| Formula | Case | Theory | Remark | Result |
|---|---|---|---|---|
| In-Ga-Zn oxide (amorphous, 2:1:1 metal atomic ratio) | O atom (bonded to 1 In and 3 Zn; 3.52 Å from the defect) at an O vacancy holding two H (charge +2; as one H on metal and a hydroxyl; the missing O was bonded to 3 In and 1 Zn; nearest metals Zn at 1.8 Å, In at 2.1 Å, In at 2.4 Å, In at 2.4 Å and Ga at 3.8 Å) | HSE06 on r2SCAN geometries | such values missed their lab check; a learned potential made the glass | oxygen-17 quadrupolar coupling C_Q 3.94 MHz |
| amorphous InGaZnO4 | O atom (bonded to 1 In and 2 Ga; 3.78 Å from the defect) at interstitial H (charge -1; as H on metal; nearest metals Zn at 1.7 Å, In at 1.8 Å, Zn at 2.8 Å, In at 2.8 Å and Ga at 2.9 Å) | HSE06 on r2SCAN geometries | such values missed their lab check; a learned potential made the glass; usually not the lowest form at this charge | oxygen-17 quadrupolar coupling C_Q 4.76 MHz |
| In-Ga-Zn oxide (amorphous, 1:1:2 metal atomic ratio) | O atom (bonded to 1 Ga and 2 Zn; 2.77 Å from the defect) at an O vacancy (charge 0; the missing O was bonded to 1 In and 3 Zn; nearest metals In at 1.6 Å, Zn at 1.8 Å, Zn at 2.3 Å, Zn at 2.4 Å and Ga at 3.6 Å) | HSE06 on r2SCAN geometries | such values missed their lab check; a learned potential made the glass | oxygen-17 quadrupolar coupling C_Q 5.56 MHz |
| In-Zn-O in the amorphous phase (In:Zn at. ratio 1:5) | O atom (bonded to 4 Zn at 1.94 to 2.01 Å), defect-free, quenched sample 2 | r2SCAN with semicore states | such values missed their lab check; a learned potential made the glass | oxygen-17 quadrupolar coupling C_Q 1.54 MHz |
| In-Ga-Zn oxide (amorphous, 3:1:2 metal atomic ratio) | O atom (bonded to 2 In and 2 Zn; 2.83 Å from the defect) at an O vacancy holding one H (charge +1; as H on metal; the missing O was bonded to 3 In; nearest metals In at 2.1 Å, In at 2.2 Å, In at 2.6 Å, Zn at 3.3 Å and Zn at 3.5 Å) | LAK on r2SCAN geometries | such values missed their lab check; a learned potential made the glass | oxygen-17 quadrupolar coupling C_Q -2.42 MHz |
| amorphous In-Ga-Zn oxide (In:Ga:Zn = 1:1:4) | O atom (of a hydroxyl; neighbours Zn at 1.98 Å (which has 4 O), In at 2.06 Å (5 O); H at 0.985 Å; 0.99 Å from the defect) at interstitial H (charge +1; as a hydroxyl; nearest metals Zn at 2.3 Å, Ga at 2.5 Å, Zn at 2.5 Å, In at 2.6 Å and Zn at 2.9 Å) | LAK on r2SCAN geometries | such values missed their lab check; a learned potential made the glass; includes a lasting rearrangement of the glass; the sign means little, as η is near 1 | oxygen-17 quadrupolar coupling C_Q -5.14 MHz; EFG asymmetry parameter η 0.77 |
| In-Ga-Zn oxide (amorphous, 4:1:1 metal atomic ratio) | O atom (bonded to 1 In, 1 Ga and 1 Zn at 1.84 to 2.05 Å), defect-free, quenched sample 3 | LAK on r2SCAN geometries | such values missed their lab check; a learned potential made the glass | oxygen-17 quadrupolar coupling C_Q 5.21 MHz |
| non-crystalline Ga$_{2}$O$_{3}$ | O atom (bonded to 3 Ga at 1.87 to 1.99 Å), defect-free, quenched sample 3 | r2SCAN with semicore states | such values missed their lab check; a learned potential made the glass | oxygen-17 quadrupolar coupling C_Q 4.61 MHz |
| In-Ga-Zn oxide (amorphous, 5:1:6 metal atomic ratio) | O atom (bonded to 2 In, 1 Ga and 1 Zn; 3.60 Å from the defect) at an O vacancy (charge +2; the missing O was bonded to 3 In; nearest metals In at 2.3 Å, In at 2.5 Å, In at 3.0 Å, In at 3.2 Å and In at 3.3 Å) | r2SCAN | such values missed their lab check; a learned potential made the glass; includes a lasting rearrangement of the glass | oxygen-17 quadrupolar coupling C_Q 1.66 MHz; EFG asymmetry parameter η 0.29 |
| In-Ga-Zn oxide (amorphous, 5:1:3 metal atomic ratio) | O atom (bonded to 2 In and 2 Zn; 2.67 Å from the defect) at an O vacancy holding two H (charge 0; as two H on metals; the missing O was bonded to 2 In and 1 Zn; nearest metals In at 2.1 Å, In at 2.1 Å, Zn at 2.2 Å, In at 3.2 Å and Zn at 3.2 Å) | LAK on r2SCAN geometries | such values missed their lab check; a learned potential made the glass | oxygen-17 quadrupolar coupling C_Q 3.09 MHz |
| In-Ga-Zn oxide (amorphous, 4:2:3 metal atomic ratio) | O atom (bonded to 2 In, 1 Ga and 1 Zn; 2.66 Å from the defect) at an O vacancy holding one H (charge -1; as H on metal; the missing O was bonded to 1 In, 1 Ga and 2 Zn; nearest metals In at 1.4 Å, In at 2.1 Å, In at 2.1 Å, Zn at 3.0 Å and Ga at 3.4 Å) | r2SCAN | such values missed their lab check; a learned potential made the glass; metals trap two of the electrons, and in HSE06 such forms are almost never as stable as charge +1 | oxygen-17 quadrupolar coupling C_Q 2.11 MHz; EFG asymmetry parameter η 0.85 |
| In-Ga-Zn oxide (amorphous, 2:2:1 metal atomic ratio) | O atom (bonded to 2 In, 1 Ga and 1 Zn; 3.46 Å from the defect) at interstitial H (charge +1; as a hydroxyl; nearest metals Ga at 2.4 Å, In at 2.5 Å, Ga at 2.5 Å, Zn at 2.6 Å and Ga at 2.9 Å) | r2SCAN | such values missed their lab check; a learned potential made the glass | oxygen-17 quadrupolar coupling C_Q 1.54 MHz; EFG asymmetry parameter η 0.57 |